DFT results

| compound | space group | method | result |
|---|---|---|---|
| CsCdGaF6 | Imma | DFT-r2SCAN | electron effective mass mn* (density of states) 0.53 mₑ; effective density of states at the conduction band edge at 300 K 9.5e+18 cm^-3; energy offset of the second conduction band from the first 3.11 eV; hole mass 2.8 mₑ; hole DOS mass mdh 3.6 mₑ; hole effective density of states (Nv) at 300 K 1.7e+20 cm^-3 |
| In₂ZrBr₂Cl₄ | No. 12 | r2SCAN+rVV10 | per-atom electron population of the occupied Cl(3p) states 5.4; barycentre of the filled part of the Cl 3p band referenced to the valence band edge Ev -2.72 eV |
| Fe2PtAl | F-43m | DFT-r2SCAN | magnitude of the Pt spin magnetic moment with spin-orbit coupling 0.26 μ_B; total spin moment (SOC included) 5.36 μB per formula unit |
| ZrFe₄P₁₂ | No. 204 | DFT-r2SCAN | Drude plasma frequency 0.89 eV; rms Fermi velocity ⟨v_F²⟩^(1/2) 2.35 ×10⁵ m/s; ρλ 205 ×10⁻¹⁶ Ω m² |
| CdThTeO₆ | No. 163 | DFT-r2SCAN | E_hull 27 meV per atom; E_coh 5.09 eV atom⁻¹; crystal density 7.43 g/cc; formation enthalpy with spin-orbit coupling -2.156 eV atom⁻¹ |
| Sr2Cu2S3 | C2/m | DFT-r2SCAN | band gap Eg neglecting spin-orbit coupling (r2SCAN) 1.60 eV |
| AgPdInO₄ | No. 74 | DFT-r2SCAN | splitting of the top two valence bands 0.19 eV |
| PdPtGa | No. 62 | DFT-r2SCAN | intensity reflection coefficient at 450 nm 52 %; intensity reflection coefficient at 550 nm 59 %; intensity reflection coefficient at 633 nm 61 %; intensity reflection coefficient at 650 nm 61 % |